ωB97X-D3(BJ) predicts that CuI + SiH4 → Cu(SiH3) + HI (silylation, gas phase) has an internuclear separation of the reacting Cu–I bond in the first reactant of 2.37 Å, a MBO(Cu–I) for the reacting bond in the first reactant of 1.04, a Hirshfeld stockholder charge of the first reactant's copper atom of 0.36 e, a length of the hydrogen–silicon bond that reacts in the second reactant of 1.48 Å and a BO_Mayer(H–Si) of the reacting bond in reactant 2 of 0.96.
PBE0-D3(BJ) predicts that gaseous CuI2 (remark: spin-orbit coupling is treated only roughly) has a distance from the central Cu to the ligand I atom of 2.361 Å, a partial charge on the central Cu from IAO population analysis of 0.69 e and a q(Cu) of the central atom from Bader analysis of 0.52 e.
ωB97X-D3(BJ) gives the reactant complex of the gas-phase protolysis CuI + N2H4 → Cu(NH2NH) + HI (singlet) a Cu-I bond length (bond that breaks during the reaction) of 2.38 Å, a Mayer bond order (MBO) of the Cu–I bond cleaved during the reaction of 1.03, a H-N bond length (bond that breaks during the reaction) of 1.01 Å, a Mayer bond order (MBO) of the H–N bond cleaved during the reaction of 0.99, a Cu-N internuclear distance for the bond formed in going from reactants to products of 1.98 Å and a Mayer bond order of the Cu–N bond formed in the reaction of 0.51.
ωB97X-D3(BJ) gives the gas-phase abstraction CuI + SiH3 → Cu + SiH3I an internuclear separation of the reacting Cu–I bond in the first reactant of 2.37 Å, a MBO(Cu–I) for the reacting bond in the first reactant of 1.04 and a Hirshfeld stockholder charge of the first reactant's copper atom of 0.36 e.
ωB97X-D3(BJ) gives CuI + AlCl3 → CuCl + AlCl2I (gas-phase ligand exchange) an internuclear separation of the reacting Cu–I bond in the first reactant of 2.37 Å, a MBO(Cu–I) for the reacting bond in the first reactant of 1.04, a Hirshfeld stockholder charge of the first reactant's copper atom of 0.36 e, a length of the aluminum–chlorine bond that reacts in the second reactant of 2.07 Å, a BO_Mayer(Al–Cl) of the reacting bond in reactant 2 of 1.27 and a net atomic charge of Al in the second reactant from Hirshfeld analysis of 0.54 e.